According to r2SCAN, Au5Si2Bi2 in No. 2 has an interband ε2 (0.5 eV) of 59, an interband ε2 (0.75 eV) of 47, an interband ε2 (1 eV) of 44, an interband ε2 (1.25 eV) of 42, an interband ε2 (1.5 eV) of 37 and an interband ε2 (2 eV) of 25.